| Formula | Space group | System | Theory | Remark | Electron effective mass [m_e] |
|---|---|---|---|---|---|
| SnClI | #62 | - | rVV10 | - | 0.45 |
| Y2SnTe4 | Cm | at 1 GPa | GGA-PBEsol | - | 0.28 |
| C12H12N2Te2 | P-1 | at 1 GPa | HSE06+D3(BJ) | doubtful: the cell isn't fully relaxed | 0.98 |
| Ca6HfS8 | Fm-3m | +1.5% uniaxial strain along [111] | WC | - | 0.53 |
| GaSc3Y2N6 | #6 | - | r²SCAN | - | 0.27 |
| La2STeH2 | #164 | under uniaxial strain of +3% in the [1-100] direction, other dimensions fixed | r²SCAN | - | 0.41 |
| C14H14I6Sn | #9 | external pressure of 3 GPa | LDA | doubtful: the gap is so narrow that the bands may be inverted | 0.28 |
| Zn2HgMgS3Se | #8 | - | GGA-PBEsol | - | 0.12 |
| SnPbLi2S2Se2 | #111 | P2 ordering, 67% unlike pairs | GGA-PBEsol | - | 0.45 |
| Al5PAs2Sb2 | I-4m2 | - | HSE | - | 0.22 |
| TeAsBr | #12 | - | HSE06+D3 | - | 0.26 |
| PbHOBr | P63mc | - | GGA-PBEsol | - | 0.43 |
| PtHfS3Te | #156 | +3% strain applied along the [0001] axis | rev-vdW-DF2 | doubtful: the gap is so narrow that the bands may be inverted | 0.60 |
| InBiSe2Te | #166 | - | mBEEF | - | 0.30 |
| GaBr2 | #12 | external pressure of 3 GPa | HSE | - | 0.33 |
| ZrPbP2O8 | #12 | - | r²SCAN | doubtful | 1.91 |
| MnMoBr5 | #15 | - | r²SCAN | - | 1.03 |
| NbBi3O7 | #20 | +2.4% isotropic strain within the (010) plane | r²SCAN | - | 0.66 |
| Zn2HgMg2Se5 | #160 | - | r²SCAN | - | 0.13 |
| ScGaAlN3 | P3m1 | - | r2SCAN+rVV10 | - | 0.50 |
| GeAs4STe6 | #164 | - | r2SCAN+rVV10 | - | 0.19 |
| Ga2SiO5 | #62 | external pressure of 9 GPa | r²SCAN | - | 0.37 |
| ZnCd2SnSe4 | #1 | - | TM | - | 0.54 |
| TiMgO3 | #99 | - | r²SCAN | doubtful | 1.04 |